Simulation summary

crystal	symmetry	functional	calculated band gap [eV]
PdCaP	P-6m2, No. 187	r2SCAN	0.00
Sr4Zr3C10N20	P2_12_12, No. 18	HSE06	3.98
TlSrSb	Pnma, No. 62	r2SCAN+rVV10	0.00
BaAlGeH	P3m1	HSE06	1.21